Calculated properties

| formula | space group | case | theory | remark | result |
|---|---|---|---|---|---|
| ZrVNb2 | Imm2 | - | r2SCAN+D3(BJ) | - | electronic DOS in a window of about ±0.4 eV centered on the Fermi energy 1.186 states/eV per atom; DOS spin polarization near E_F -1.20 %; maximum atom-resolved spin moment 2.295 μB |
| TlFeS2 | No. 12 | - | DFT (PBEsol) | not the ground state; doubtful | electronic DOS in a window of about ±0.4 eV centered on the Fermi energy 0.621 states/eV per atom |
| NbW3S2Se6 | No. 156 | - | LDA (VWN) | - | electronic DOS in a window of about ±0.4 eV centered on the Fermi energy 0.224 states/eV per atom |
| TiMo3S6Te2 | P3m1 | +3% biaxial strain in the (0001) plane, other dimensions held | DFT-LDA | - | electronic DOS in a window of about ±0.4 eV centered on the Fermi energy 0.260 states/eV per atom; strain energy per atom 25.44 meV per atom; average in-plane stress (tensile positive) 6.752 GPa |
| Ta2NbRu6Pt3 | No. 12 | - | HSEsol | - | electronic DOS in a window of about ±0.4 eV centered on the Fermi energy 0.465 states/eV per atom |
| Nb2TaTiSi2 | No. 71 | - | r2SCAN meta-GGA | - | electronic DOS in a window of about ±0.4 eV centered on the Fermi energy 0.512 states/eV per atom; Γ-point frequency of the computational cell's topmost phonon branch 411.9 cm⁻¹ |
| MgScPt | No. 11 | - | vdW-DF3-opt2 | - | electronic DOS in a window of about ±0.4 eV centered on the Fermi energy 0.606 states/eV per atom |
| LaScNi2Ga2 | No. 12 | - | HSE12s | - | electronic DOS in a window of about ±0.4 eV centered on the Fermi energy 0.651 states/eV per atom |